Relaxed structures from a DFT study of these cases:
- a 2-atom Sn cluster on α-cristobalite SiO2(101) with 2.4 OSiMe3 and 2.4 OH per nm²
- a single Sn adatom on α-cristobalite SiO2(101) with 2.4 OSiMe3 and 2.4 OH per nm²
- a 3-atom Sn cluster on α-cristobalite SiO2(101) with 2.4 OSiMe3 and 2.4 OH per nm²
- a 4-atom Sn cluster on α-cristobalite SiO2(101) with 2.4 OSiMe3 and 2.4 OH per nm²
- a 5-atom Sn cluster on α-cristobalite SiO2(101) with 2.4 OSiMe3 and 2.4 OH per nm²
- a 6-atom Sn cluster on α-cristobalite SiO2(101) with 2.4 OSiMe3 and 2.4 OH per nm²

They can include metastable forms and reference structures, such as a clean host or a free molecule. Learned potentials proposed many of the starting structures, and made any amorphous part.

A slab (C12H48O64Si36Sn2, net moment 2 μB), relaxed in r2SCAN+rVV10 with the first 40 atoms held:
162
Lattice="12.8567 0 0 -2.0524 12.6918 0 0 0 30.6" pbc="T T F"
H 7.08 2.814 2
H 3.353 5.987 2
H -0.375 9.16 2
H 8.755 12.333 2
H 1.73 0.184 2.474
H 10.859 3.357 2.474
H 7.132 6.53 2.474
H 3.405 9.703 2.474
O 5.86 1.102 3.332
O 2.133 4.275 3.332
O 11.262 7.448 3.332
O 7.535 10.621 3.332
Si 6.589 2.542 3.355
Si 2.862 5.715 3.355
Si -0.866 8.888 3.355
Si 8.264 12.061 3.355
Si 2.254 0.294 3.843
O 9.266 0.518 3.774
Si 11.383 3.467 3.843
O 5.539 3.691 3.774
Si 7.656 6.64 3.843
O 1.812 6.864 3.774
Si 3.929 9.813 3.843
O 10.942 10.037 3.774
O 0 2.816 3.898
O 9.129 5.989 3.898
O 5.402 9.162 3.898
O 1.675 12.335 3.898
Si 5.232 0.017 4.345
O 2.383 1.84 4.29
Si 1.505 3.19 4.345
O 11.512 5.013 4.29
Si 10.634 6.363 4.345
O 7.785 8.186 4.29
Si 6.907 9.536 4.345
O 4.058 11.358 4.29
O 7.806 2.577 4.414
O 4.078 5.75 4.414
O 0.351 8.923 4.414
O 9.48 12.096 4.414
Si 9.103 1.722 4.836
Si 5.377 4.892 4.847
Si 1.648 8.069 4.841
O 10.41 2.671 4.867
O 6.681 5.845 4.867
O 2.957 9.016 4.866
Si 10.778 11.235 4.856
O -0.774 12.191 4.866
O 5.282 0.637 5.835
O 10.678 7.001 5.828
O 6.936 10.155 5.844
O 1.521 3.8 5.851
O 8.882 1.121 6.312
O 5.181 4.295 6.334
O 1.432 7.486 6.327
O 10.588 10.641 6.347
O 9.633 5.066 7.231
O 2.139 11.407 7.247
Si 4.853 0.189 7.324
O 0.507 1.887 7.321
Si 10.265 6.553 7.322
O 5.895 8.227 7.266
Si 6.521 9.714 7.341
Si 1.136 3.374 7.364
O 11.107 0.577 7.641
Si 9.608 1.159 7.749
O 7.389 3.772 7.715
O 3.646 6.94 7.66
Si 5.877 4.325 7.793
Si 2.147 7.526 7.772
O -0.1 10.101 7.779
Si -1.611 10.668 7.828
O 3.744 1.215 7.891
O 9.15 7.563 7.908
O 5.41 10.721 7.947
O 0.035 4.377 7.997
O 6.132 0.243 8.305
Si 12.556 0.879 8.298
O 9.696 2.668 8.331
O 2.438 3.441 8.318
Si 8.885 4.063 8.259
O 11.557 6.608 8.284
Si 5.114 7.226 8.271
O 7.793 9.768 8.33
Si 1.398 10.422 8.303
O 5.925 5.834 8.385
O 2.217 9.028 8.376
O -1.546 12.178 8.413
O 8.745 0.237 8.742
Si 3.657 2.517 8.846
O 5.023 3.381 8.78
O 1.301 6.589 8.765
O 10.363 9.741 8.812
Si 5.329 12.066 8.85
Si -0.069 5.739 8.87
Si 9.011 8.857 8.876
O 12.434 1.473 9.804
O 8.908 4.659 9.766
O 5.049 7.824 9.778
O 1.426 11.055 9.798
H 12.051 2.349 9.916
H 8.417 5.466 9.949
H 4.655 8.692 9.91
H 1.066 11.939 9.926
O 3.413 2.014 10.352
O -0.298 5.412 10.427
O 8.725 8.352 10.367
O 5.14 11.696 10.402
H 0.052 8.504 10.463
H 7.692 2.139 10.665
H 11.203 8.23 10.826
H 5.992 1.753 10.944
H 3.881 5 11.156
C -0.645 8.148 11.227
H 9.889 0.306 11.332
H 6.381 9.877 11.341
C 6.992 1.691 11.377
H 0.948 3.652 11.387
H 6.87 6.053 11.401
H 2.26 6.811 11.587
H 5.26 4.036 11.688
Si -0.18 6.427 11.755
Si 5.428 12.625 11.761
Si 3.206 2.705 11.854
C 4.214 4.271 11.898
Si 8.085 8.142 11.879
H 0.882 1.99 11.968
C 1.383 2.954 12.103
H 8.477 5.65 12.051
C 7.644 6.349 12.117
H 5.657 8.486 12.143
H -0.557 8.835 12.075
C 6.532 9.136 12.126
C 7.248 12.633 12.177
H 7.015 2.31 12.278
C 1.569 6.515 12.381
H 7.634 11.654 12.464
H 10.528 5.634 12.692
H 1.921 5.578 12.809
H 3.362 11.784 12.802
H 3.408 0.497 12.927
H 4.168 4.754 12.877
H 9.629 9.758 12.889
H 9.465 0.628 13.014
C 11.561 5.684 13.041
C 3.803 1.496 13.132
H 1.167 3.317 13.111
H 7.201 6.233 13.111
H 10.257 8.121 13.123
C 9.35 8.722 13.117
H 6.581 9.664 13.08
C 4.405 11.863 13.113
H 4.888 1.426 13.171
H 1.62 7.281 13.161
H 11.879 4.662 13.264
H 4.756 10.856 13.339
H 11.579 6.25 13.975
H 4.441 12.448 14.034
H 3.448 1.79 14.124
H 8.923 8.709 14.123
Sn -0.835 11.201 14.2
Sn 12.332 0.635 14.394

A slab (C12H48O64Si36Sn2, net moment 2 μB), relaxed in r2SCAN+rVV10 with the first 40 atoms held:
162
Lattice="12.8567 0 0 -2.0524 12.6918 0 0 0 30.6" pbc="T T F"
H 7.08 2.814 2
H 3.353 5.987 2
H -0.375 9.16 2
H 8.755 12.333 2
H 1.73 0.184 2.474
H 10.859 3.357 2.474
H 7.132 6.53 2.474
H 3.405 9.703 2.474
O 5.86 1.102 3.332
O 2.133 4.275 3.332
O 11.262 7.448 3.332
O 7.535 10.621 3.332
Si 6.589 2.542 3.355
Si 2.862 5.715 3.355
Si -0.866 8.888 3.355
Si 8.264 12.061 3.355
Si 2.254 0.294 3.843
O 9.266 0.518 3.774
Si 11.383 3.467 3.843
O 5.539 3.691 3.774
Si 7.656 6.64 3.843
O 1.812 6.864 3.774
Si 3.929 9.813 3.843
O 10.942 10.037 3.774
O 0 2.816 3.898
O 9.129 5.989 3.898
O 5.402 9.162 3.898
O 1.675 12.335 3.898
Si 5.232 0.017 4.345
O 2.383 1.84 4.29
Si 1.505 3.19 4.345
O 11.512 5.013 4.29
Si 10.634 6.363 4.345
O 7.785 8.186 4.29
Si 6.907 9.536 4.345
O 4.058 11.358 4.29
O 7.806 2.577 4.414
O 4.078 5.75 4.414
O 0.351 8.923 4.414
O 9.48 12.096 4.414
Si 9.105 1.725 4.832
Si 5.377 4.892 4.846
Si 1.648 8.064 4.84
O 10.412 2.672 4.864
O 6.681 5.846 4.865
O 2.952 9.019 4.868
Si 10.778 11.236 4.853
O -0.772 12.188 4.866
O 5.274 0.642 5.834
O 1.563 3.807 5.841
O 10.688 7.004 5.829
O 6.893 10.142 5.855
O 8.89 1.133 6.308
O 5.18 4.291 6.329
O 1.435 7.449 6.315
O 10.578 10.65 6.346
O 9.566 5.093 7.183
O 2.096 11.444 7.247
Si 4.826 0.224 7.325
O 0.502 1.89 7.262
Si 1.133 3.376 7.336
Si 10.231 6.563 7.313
O 5.808 8.264 7.315
Si 6.469 9.736 7.368
O 11.103 0.6 7.662
Si 9.61 1.196 7.747
O 7.366 3.753 7.743
O 3.608 6.895 7.739
Si 5.862 4.337 7.793
Si 2.116 7.495 7.775
O -0.132 10.111 7.799
Si -1.644 10.688 7.833
O 3.719 1.255 7.879
O 0.014 4.398 7.892
O 9.135 7.599 7.883
O 5.395 10.773 7.999
Si 8.866 4.09 8.244
O 6.089 0.267 8.319
Si 12.565 0.911 8.281
O 9.707 2.712 8.311
O 2.39 3.446 8.347
O 11.493 6.57 8.317
Si 5.081 7.225 8.326
O 2.203 9.027 8.303
O 7.759 9.778 8.335
Si 1.382 10.407 8.252
O 5.945 5.854 8.352
O -1.552 12.2 8.407
O 8.722 0.296 8.73
O 4.984 3.42 8.782
Si -0.109 5.699 8.847
O 1.223 6.616 8.783
O 10.329 9.772 8.819
Si 3.631 2.539 8.862
Si 8.982 8.873 8.874
Si 5.309 12.13 8.879
O 8.919 4.725 9.736
O 12.497 1.547 9.769
O 5.064 7.774 9.842
O 1.462 10.985 9.795
H 12.161 2.442 9.877
H 8.366 5.49 9.925
H 0.976 11.782 10.041
H 4.368 8.364 10.188
O 3.411 2.024 10.366
H 7.747 2.349 10.388
O -0.305 5.215 10.367
O 8.714 8.357 10.363
O 5.143 11.896 10.465
H -0.211 8.207 10.612
H 10.924 7.886 10.821
H 6.136 1.978 11
H 3.367 5.075 10.958
H 6.6 6.214 11.073
H 6.196 9.759 11.122
H 10.076 1.031 11.166
C 7.199 1.956 11.246
C -0.962 7.812 11.305
H 7.993 11.97 11.26
H 4.937 4.407 11.413
H 0.789 3.322 11.566
Si 7.777 0.233 11.665
C 9.648 0.189 11.713
C 3.887 4.475 11.71
Sn 2.56 9.769 11.737
Si -0.503 6.076 11.787
Si 7.965 8.148 11.831
Si 3.183 2.756 11.853
C 7.263 6.424 11.915
H 8.027 5.648 11.985
H 1.004 1.658 12.109
H 7.374 2.646 12.077
H 1.882 6.626 12.137
C 6.635 9.42 12.059
C 1.366 2.681 12.233
H 10.144 5.051 12.178
H -0.968 8.474 12.174
H 7.038 10.287 12.582
H 10.017 0.238 12.741
H 3.843 5.019 12.655
C 11.076 5.123 12.742
C 1.086 6.188 12.746
H 5.825 9.009 12.669
H 6.65 6.343 12.817
H 11.439 4.104 12.905
H 3.911 0.711 13.014
C 4.094 1.782 13.146
H 5.17 1.947 13.126
H 1.437 5.23 13.127
H 9.703 9.357 13.118
C 9.197 8.393 13.204
H 1.165 2.984 13.263
H 9.954 7.612 13.254
H 3.915 12.335 13.256
C 5.005 12.364 13.285
H 0.929 6.854 13.601
Sn 0.753 10.665 13.638
H 5.358 11.373 13.571
H 10.864 5.56 13.72
H 7.348 0.369 14.076
H 3.729 2.052 14.141
H 8.655 8.392 14.155

A slab (C12H48O64Si36Sn2, net moment 2 μB), relaxed in r2SCAN+rVV10 with the first 40 atoms held:
162
Lattice="12.8567 0 0 -2.0524 12.6918 0 0 0 30.6" pbc="T T F"
H 7.08 2.814 2
H 3.353 5.987 2
H -0.375 9.16 2
H 8.755 12.333 2
H 1.73 0.184 2.474
H 10.859 3.357 2.474
H 7.132 6.53 2.474
H 3.405 9.703 2.474
O 5.86 1.102 3.332
O 2.133 4.275 3.332
O 11.262 7.448 3.332
O 7.535 10.621 3.332
Si 6.589 2.542 3.355
Si 2.862 5.715 3.355
Si -0.866 8.888 3.355
Si 8.264 12.061 3.355
Si 2.254 0.294 3.843
O 9.266 0.518 3.774
Si 11.383 3.467 3.843
O 5.539 3.691 3.774
Si 7.656 6.64 3.843
O 1.812 6.864 3.774
Si 3.929 9.813 3.843
O 10.942 10.037 3.774
O 0 2.816 3.898
O 9.129 5.989 3.898
O 5.402 9.162 3.898
O 1.675 12.335 3.898
Si 5.232 0.017 4.345
O 2.383 1.84 4.29
Si 1.505 3.19 4.345
O 11.512 5.013 4.29
Si 10.634 6.363 4.345
O 7.785 8.186 4.29
Si 6.907 9.536 4.345
O 4.058 11.358 4.29
O 7.806 2.577 4.414
O 4.078 5.75 4.414
O 0.351 8.923 4.414
O 9.48 12.096 4.414
Si 9.104 1.725 4.832
Si 5.376 4.892 4.846
Si 1.648 8.065 4.84
O 10.412 2.672 4.865
O 6.681 5.846 4.865
O 2.953 9.018 4.868
Si 10.777 11.236 4.853
O -0.772 12.187 4.866
O 5.277 0.639 5.835
O 1.563 3.808 5.84
O 10.685 7.001 5.831
O 6.894 10.142 5.855
O 8.885 1.13 6.306
O 5.181 4.287 6.329
O 1.436 7.452 6.316
O 10.575 10.649 6.345
O 9.566 5.088 7.187
Si 4.841 0.219 7.328
O 0.514 1.88 7.256
Si 1.137 3.369 7.334
Si 10.233 6.557 7.317
O 5.823 8.261 7.321
O 2.119 11.435 7.257
Si 6.479 9.735 7.37
O 11.11 0.596 7.638
Si 9.616 1.19 7.739
O 7.366 3.745 7.744
O 3.615 6.901 7.73
Si 5.864 4.333 7.793
Si 2.119 7.492 7.776
O -0.122 10.116 7.776
Si -1.637 10.684 7.828
O 3.731 1.247 7.884
O 0.013 4.384 7.895
O 9.139 7.591 7.894
O 5.405 10.767 8.005
Si 8.867 4.08 8.245
O 6.109 0.27 8.316
Si 12.566 0.905 8.271
O 9.713 2.705 8.304
O 2.394 3.439 8.343
O 5.948 5.851 8.35
O 11.5 6.562 8.315
Si 5.087 7.223 8.325
O 2.196 9.018 8.32
O 7.776 9.782 8.327
Si 1.385 10.405 8.256
O -1.551 12.195 8.407
O 8.74 0.286 8.729
O 4.983 3.421 8.786
Si -0.104 5.688 8.845
O 1.233 6.597 8.776
O 10.347 9.761 8.817
Si 3.634 2.534 8.861
Si 8.992 8.874 8.875
Si 5.323 12.128 8.882
O 8.919 4.707 9.741
O 12.482 1.542 9.757
O 5.061 7.764 9.844
O 1.44 10.987 9.796
H 12.14 2.436 9.861
H 8.337 5.445 9.946
H 0.984 11.809 10.018
H 4.364 8.354 10.184
O 3.408 2.014 10.364
H 7.676 2.359 10.406
O -0.299 5.209 10.366
O 8.718 8.373 10.369
O 5.156 11.894 10.467
H -0.181 8.203 10.633
H 10.95 7.884 10.812
H 10.025 0.974 11.042
H 6.066 1.945 10.99
H 3.404 5.054 11.011
H 6.627 6.204 11.057
H 6.16 9.724 11.149
C 7.125 1.95 11.255
C -0.944 7.806 11.313
H 4.953 4.359 11.498
H 0.78 3.311 11.551
H 8.004 11.989 11.564
Si 7.742 0.241 11.677
C 9.607 0.271 11.764
C 3.896 4.433 11.765
Si -0.5 6.064 11.789
Si 7.971 8.147 11.833
Sn 2.566 9.752 11.757
Si 3.167 2.721 11.859
C 7.28 6.417 11.907
H 8.05 5.648 11.988
H 0.979 1.638 12.07
H 7.267 2.643 12.089
H 10.15 5.023 12.136
C 6.631 9.404 12.076
C 1.346 2.657 12.215
H 1.89 6.581 12.161
H -0.964 8.463 12.184
H 7.035 10.284 12.577
H 3.828 4.958 12.72
C 11.065 5.113 12.726
H 5.848 8.99 12.718
H 9.932 0.588 12.759
C 1.082 6.153 12.761
H 6.655 6.33 12.8
H 11.436 4.1 12.908
H 3.868 0.64 12.968
C 4.047 1.707 13.143
H 1.415 5.19 13.142
H 9.714 9.354 13.114
H 5.124 1.868 13.154
H 1.136 2.945 13.248
C 9.203 8.393 13.207
H 3.882 12.268 13.242
H 9.957 7.61 13.26
C 4.97 12.34 13.286
H 0.926 6.819 13.616
H 5.356 11.362 13.574
H 10.822 5.554 13.694
Sn 0.804 10.627 13.7
H 7.271 0.353 14.084
H 3.66 1.942 14.138
H 8.662 8.4 14.158

A slab (C12H48O64Si36Sn2, net moment 2 μB), relaxed in PBEsol with the first 40 atoms held:
162
Lattice="12.8567 0 0 -2.0524 12.6918 0 0 0 30.6" pbc="T T F"
H 7.08 2.814 2
H 3.353 5.987 2
H -0.375 9.16 2
H 8.755 12.333 2
H 1.73 0.184 2.474
H 10.859 3.357 2.474
H 7.132 6.53 2.474
H 3.405 9.703 2.474
O 5.86 1.102 3.332
O 2.133 4.275 3.332
O 11.262 7.448 3.332
O 7.535 10.621 3.332
Si 6.589 2.542 3.355
Si 2.862 5.715 3.355
Si -0.866 8.888 3.355
Si 8.264 12.061 3.355
Si 2.254 0.294 3.843
O 9.266 0.518 3.774
Si 11.383 3.467 3.843
O 5.539 3.691 3.774
Si 7.656 6.64 3.843
O 1.812 6.864 3.774
Si 3.929 9.813 3.843
O 10.942 10.037 3.774
O 0 2.816 3.898
O 9.129 5.989 3.898
O 5.402 9.162 3.898
O 1.675 12.335 3.898
Si 5.232 0.017 4.345
O 2.383 1.84 4.29
Si 1.505 3.19 4.345
O 11.512 5.013 4.29
Si 10.634 6.363 4.345
O 7.785 8.186 4.29
Si 6.907 9.536 4.345
O 4.058 11.358 4.29
O 7.806 2.577 4.414
O 4.078 5.75 4.414
O 0.351 8.923 4.414
O 9.48 12.096 4.414
Si 1.65 8.069 4.849
Si 9.105 1.72 4.85
O 10.417 2.671 4.883
Si 5.378 4.89 4.86
O 6.688 5.845 4.882
O 2.964 9.015 4.882
Si 10.78 11.234 4.866
O -0.768 12.192 4.881
O 5.299 0.632 5.849
O 10.689 6.986 5.845
O 1.507 3.792 5.867
O 6.955 10.148 5.856
O 8.871 1.129 6.338
O 1.406 7.495 6.34
O 5.172 4.3 6.357
O 10.584 10.645 6.367
O 2.159 11.385 7.24
Si 4.877 0.169 7.344
O 9.671 5.032 7.268
Si 10.294 6.528 7.348
O 5.937 8.191 7.271
O 0.518 1.869 7.354
Si 1.146 3.362 7.395
Si 6.551 9.688 7.358
O 3.652 6.949 7.607
O 11.103 0.58 7.654
O 7.391 3.788 7.722
Si 9.597 1.153 7.785
Si 5.87 4.327 7.824
Si 2.152 7.529 7.776
O -0.089 10.106 7.786
O 3.763 1.187 7.932
O 9.164 7.527 7.941
Si -1.607 10.666 7.852
O 5.423 10.682 7.97
O 0.049 4.353 8.075
O 6.148 0.206 8.349
Si 12.546 0.877 8.34
O 2.466 3.43 8.333
Si 8.879 4.064 8.308
O 11.586 6.601 8.32
Si 5.101 7.231 8.28
Si 1.409 10.427 8.323
O 9.671 2.652 8.41
O 5.895 5.829 8.449
O 2.224 9.024 8.414
O 7.822 9.747 8.359
O -1.558 12.169 8.468
O 8.759 0.206 8.787
O 5.046 3.359 8.826
O 1.342 6.574 8.789
O 10.394 9.716 8.846
Si 3.673 2.498 8.888
Si -0.039 5.737 8.932
Si 9.038 8.826 8.913
Si 5.348 12.018 8.896
O 8.877 4.666 9.819
O 4.969 7.863 9.775
H 4.599 8.76 9.847
O 1.444 11.076 9.816
O 12.407 1.471 9.851
H 12.012 2.355 9.936
H 1.121 11.989 9.912
H 8.503 5.554 9.952
O 3.41 1.986 10.394
O 8.766 8.312 10.41
O 5.169 11.6 10.445
O -0.251 5.463 10.512
H 0.264 8.601 10.514
H 11.415 8.323 10.936
H 7.727 2.044 10.961
H 6.005 1.621 11.137
H 2.503 6.711 11.336
C -0.41 8.237 11.306
H 9.926 0.044 11.486
H 1.01 3.693 11.528
C 6.997 1.53 11.607
H 4.12 4.779 11.608
H 6.402 9.755 11.686
Si 0.065 6.508 11.804
H 5.825 8.094 11.921
Si 5.433 12.444 11.875
H 0.769 1.989 11.979
Si 3.169 2.499 11.97
H 7.387 5.848 11.982
Si 8.289 8.159 11.998
H 9.163 5.796 12.116
C 1.366 2.892 12.194
H 5.351 3.633 12.191
C 1.88 6.512 12.222
C 6.576 8.827 12.248
H -0.29 8.925 12.162
C 4.3 3.943 12.301
C 7.245 12.41 12.331
C 8.264 6.345 12.428
H 6.977 2.069 12.569
H 3.097 0.141 12.738
H 2.208 5.566 12.674
H 9.631 10.126 12.679
H 7.588 11.418 12.662
H 3.353 11.481 12.827
H 2.071 7.318 12.951
H 4.674 0.873 13.135
C 3.593 1.066 13.083
H 10.874 5.939 13.129
H 10.488 8.616 13.102
C 9.501 9.1 13.066
H 9.465 0.427 13.163
H 1.17 3.196 13.237
C 4.398 11.581 13.16
H 4.164 4.323 13.327
C -0.895 5.874 13.267
H 6.418 9.034 13.319
H 4.787 10.568 13.345
H -0.644 4.822 13.477
H 8.168 6.232 13.521
H 3.233 1.271 14.106
H 9.112 9.174 14.095
H 4.404 12.127 14.117
H -0.633 6.466 14.16
Sn -1.046 11.315 14.459
Sn 12.137 0.769 14.69

A slab (C12H48O64Si36Sn2, net moment 2 μB), relaxed in rev-vdW-DF2 with the first 40 atoms held:
162
Lattice="12.8567 0 0 -2.0524 12.6918 0 0 0 30.6" pbc="T T F"
H 7.08 2.814 2
H 3.353 5.987 2
H -0.375 9.16 2
H 8.755 12.333 2
H 1.73 0.184 2.474
H 10.859 3.357 2.474
H 7.132 6.53 2.474
H 3.405 9.703 2.474
O 5.86 1.102 3.332
O 2.133 4.275 3.332
O 11.262 7.448 3.332
O 7.535 10.621 3.332
Si 6.589 2.542 3.355
Si 2.862 5.715 3.355
Si -0.866 8.888 3.355
Si 8.264 12.061 3.355
Si 2.254 0.294 3.843
O 9.266 0.518 3.774
Si 11.383 3.467 3.843
O 5.539 3.691 3.774
Si 7.656 6.64 3.843
O 1.812 6.864 3.774
Si 3.929 9.813 3.843
O 10.942 10.037 3.774
O 0 2.816 3.898
O 9.129 5.989 3.898
O 5.402 9.162 3.898
O 1.675 12.335 3.898
Si 5.232 0.017 4.345
O 2.383 1.84 4.29
Si 1.505 3.19 4.345
O 11.512 5.013 4.29
Si 10.634 6.363 4.345
O 7.785 8.186 4.29
Si 6.907 9.536 4.345
O 4.058 11.358 4.29
O 7.806 2.577 4.414
O 4.078 5.75 4.414
O 0.351 8.923 4.414
O 9.48 12.096 4.414
Si 9.104 1.718 4.854
O 10.418 2.671 4.893
Si 5.378 4.888 4.865
O 6.689 5.846 4.892
Si 1.648 8.066 4.856
O 2.965 9.015 4.892
Si 10.779 11.23 4.875
O -0.766 12.191 4.892
O 5.289 0.639 5.848
O 10.684 7.007 5.839
O 1.508 3.803 5.867
O 6.945 10.159 5.856
O 8.867 1.107 6.336
O 1.403 7.475 6.344
O 5.17 4.28 6.357
O 10.582 10.627 6.374
O 9.623 5.061 7.244
Si 4.829 0.194 7.34
O 0.482 1.884 7.349
Si 10.249 6.561 7.338
O 5.875 8.218 7.265
O 2.106 11.405 7.252
Si 1.11 3.383 7.392
Si 6.498 9.716 7.355
O 3.635 6.891 7.646
O 11.095 0.53 7.676
O 7.387 3.735 7.742
Si 9.597 1.14 7.784
Si 5.873 4.312 7.824
Si 2.142 7.51 7.788
O -0.108 10.054 7.831
O 3.705 1.231 7.886
O 9.111 7.573 7.903
Si -1.619 10.651 7.869
O 5.364 10.728 7.937
O -0.005 4.384 8.034
Si 12.545 0.865 8.343
Si 8.886 4.053 8.293
O 11.527 6.633 8.334
Si 5.096 7.213 8.284
Si 1.4 10.411 8.339
O 6.09 0.251 8.362
O 9.716 2.657 8.37
O 2.411 3.462 8.367
O 5.941 5.831 8.418
O 2.25 9.022 8.396
O 7.749 9.777 8.388
O -1.526 12.17 8.457
O 8.719 0.234 8.793
O 5.012 3.379 8.831
O 1.292 6.593 8.808
Si 3.633 2.517 8.881
Si -0.095 5.751 8.924
Si 8.975 8.846 8.916
O 10.333 9.743 8.868
Si 5.296 12.053 8.887
O 8.907 4.655 9.81
O 4.986 7.824 9.794
O 1.45 11.045 9.844
O 12.41 1.458 9.861
H 4.551 8.687 9.902
H 11.983 2.325 9.965
H 8.472 5.509 9.967
H 1.09 11.94 9.977
O 3.396 1.979 10.389
O 8.693 8.289 10.401
O 5.12 11.64 10.442
O -0.312 5.45 10.5
H 0.099 8.581 10.478
H 7.804 2.107 10.834
H 11.251 8.298 10.891
H 6.073 1.737 11.001
H 3.991 4.952 11.27
C -0.579 8.228 11.27
H 9.932 0.079 11.369
H 0.974 3.69 11.441
H 2.366 6.792 11.448
C 7.053 1.639 11.489
H 6.3 9.766 11.501
H 7.059 5.892 11.722
H 5.329 3.921 11.825
Si -0.086 6.508 11.804
Si 5.442 12.543 11.831
Si 3.205 2.657 11.916
H 0.839 2.025 12.043
C 4.279 4.189 12.01
Si 8.127 8.119 11.965
H 5.656 8.229 12.108
H -0.47 8.93 12.113
C 1.386 2.974 12.165
H 8.775 5.673 12.163
C 6.476 8.952 12.215
C 7.271 12.478 12.239
C 7.888 6.299 12.324
C 1.712 6.593 12.311
H 7.035 2.22 12.425
H 7.607 11.489 12.579
H 2.062 5.681 12.809
H 9.602 9.928 12.791
H 3.352 11.679 12.849
H 3.362 0.391 12.911
H 9.53 0.509 13.047
H 4.218 4.653 13.007
H 10.677 5.78 12.956
H 1.834 7.431 13.017
C 9.376 8.901 13.121
H 4.845 1.313 13.249
C 3.755 1.388 13.171
H 1.191 3.358 13.18
C 11.745 5.823 13.208
H 10.319 8.344 13.174
H 6.436 9.37 13.232
C 4.398 11.77 13.175
H 7.592 6.188 13.38
H 4.758 10.761 13.415
H 12.068 4.802 13.461
H -0.999 6.445 14.11
H 8.955 8.961 14.137
H 4.418 12.367 14.099
H 3.36 1.648 14.167
Sn -0.873 11.283 14.443
Sn 12.255 0.731 14.69

A slab (C12H48O64Si36Sn2, net moment 2 μB), relaxed in PBEsol with the first 40 atoms held:
162
Lattice="12.8567 0 0 -2.0524 12.6918 0 0 0 30.6" pbc="T T F"
H 7.08 2.814 2
H 3.353 5.987 2
H -0.375 9.16 2
H 8.755 12.333 2
H 1.73 0.184 2.474
H 10.859 3.357 2.474
H 7.132 6.53 2.474
H 3.405 9.703 2.474
O 5.86 1.102 3.332
O 2.133 4.275 3.332
O 11.262 7.448 3.332
O 7.535 10.621 3.332
Si 6.589 2.542 3.355
Si 2.862 5.715 3.355
Si -0.866 8.888 3.355
Si 8.264 12.061 3.355
Si 2.254 0.294 3.843
O 9.266 0.518 3.774
Si 11.383 3.467 3.843
O 5.539 3.691 3.774
Si 7.656 6.64 3.843
O 1.812 6.864 3.774
Si 3.929 9.813 3.843
O 10.942 10.037 3.774
O 0 2.816 3.898
O 9.129 5.989 3.898
O 5.402 9.162 3.898
O 1.675 12.335 3.898
Si 5.232 0.017 4.345
O 2.383 1.84 4.29
Si 1.505 3.19 4.345
O 11.512 5.013 4.29
Si 10.634 6.363 4.345
O 7.785 8.186 4.29
Si 6.907 9.536 4.345
O 4.058 11.358 4.29
O 7.806 2.577 4.414
O 4.078 5.75 4.414
O 0.351 8.923 4.414
O 9.48 12.096 4.414
Si 9.106 1.722 4.843
O 10.417 2.672 4.883
Si 5.378 4.89 4.858
O 6.687 5.846 4.882
Si 1.652 8.064 4.851
O 2.959 9.021 4.884
Si 10.781 11.236 4.865
O -0.766 12.19 4.882
O 5.287 0.63 5.85
O 10.682 7 5.842
O 1.552 3.808 5.852
O 6.903 10.136 5.868
O 8.874 1.125 6.325
O 5.17 4.289 6.348
O 1.438 7.458 6.337
O 10.583 10.659 6.37
O 9.551 5.103 7.225
O 0.505 1.887 7.294
Si 10.227 6.573 7.341
O 2.122 11.443 7.305
Si 4.85 0.23 7.357
Si 1.131 3.381 7.36
O 5.816 8.275 7.361
Si 6.485 9.749 7.395
O 11.104 0.582 7.654
Si 9.614 1.201 7.761
O 7.359 3.726 7.756
Si 5.861 4.341 7.816
O 3.622 6.894 7.765
Si 2.126 7.501 7.804
O -0.116 10.124 7.827
O 3.734 1.27 7.897
O 0.002 4.395 7.936
O 9.133 7.617 7.916
Si -1.633 10.703 7.864
O 5.411 10.801 8.017
Si 12.55 0.916 8.315
O 9.736 2.721 8.318
Si 8.855 4.083 8.279
O 11.497 6.592 8.347
Si 1.394 10.415 8.319
O 6.107 0.294 8.372
O 2.394 3.463 8.372
O 5.972 5.859 8.38
Si 5.092 7.23 8.375
O 2.214 9.025 8.366
O 7.773 9.806 8.377
O -1.548 12.211 8.464
O 8.74 0.326 8.791
O 4.984 3.445 8.84
O 1.237 6.612 8.816
Si 3.632 2.549 8.895
Si -0.11 5.708 8.887
Si 8.995 8.889 8.921
O 10.353 9.78 8.864
Si 5.329 12.144 8.93
O 12.432 1.553 9.808
O 8.889 4.671 9.795
H 12.11 2.468 9.88
O 5.07 7.742 9.909
O 1.461 10.97 9.875
H 8.256 5.372 10.034
H 1.05 11.826 10.094
H 4.368 8.356 10.252
O 3.396 2.009 10.396
O -0.313 5.244 10.421
O 8.744 8.394 10.428
O 5.168 11.873 10.519
H 7.91 2.378 10.723
H -0.082 8.281 10.7
H 11.033 7.982 10.93
H 10.163 0.657 11.086
H 6.247 1.971 11.216
H 6.667 6.166 11.158
H 3.702 4.976 11.348
H 6.191 9.709 11.303
C -0.836 7.882 11.402
C 7.307 1.897 11.508
H 0.85 3.423 11.613
H 8.009 11.692 11.712
Si 7.829 0.127 11.786
Si -0.384 6.133 11.849
Sn 2.716 9.682 11.774
C 9.693 0.026 11.855
Si 3.176 2.603 11.95
H 5.145 4.077 11.875
Si 8.03 8.113 11.91
H 8.181 5.601 11.982
C 7.386 6.363 11.972
H 2.044 6.627 12.015
H 0.887 1.707 12.081
C 4.072 4.233 12.07
C 6.641 9.307 12.221
C 1.346 2.691 12.268
H -0.813 8.533 12.293
H 7.449 2.483 12.431
H 10.27 5.14 12.426
C 1.28 6.195 12.685
H 10.047 0.375 12.84
H 5.842 8.805 12.793
H 7.01 10.147 12.827
H 3.573 0.359 12.937
C 11.251 5.223 12.919
H 6.823 6.242 12.913
H 1.635 5.214 13.027
C 3.93 1.387 13.137
H 5.028 1.386 13.078
H 11.622 4.2 13.099
H 3.973 4.667 13.078
H 9.756 9.368 13.187
H 1.146 2.966 13.317
H 10.079 7.616 13.274
C 9.285 8.375 13.263
H 3.931 12.212 13.359
C 5.033 12.176 13.37
H 1.207 6.861 13.564
H 5.331 11.138 13.577
H 11.116 5.707 13.899
Sn 1.16 10.369 13.949
H 7.431 0.106 14.214
H 3.647 1.64 14.172
H 8.76 8.331 14.232
